| formula | case | functional | mean bond length from Zn to Cl [Å] | mean bond length from Zn to water [Å] | number of hydrogen bonds donated to the outer waters | number of hydrogen bonds accepted from the outer waters |
|---|---|---|---|---|---|---|
| [ZnCl2(H2O)2] in aqueous solution | tetrahedrally coordinated, S = 0 state | B3LYP-D4/C-PCM with 12 explicit outer waters | 2.282 | 2.026 | 4 | 4 |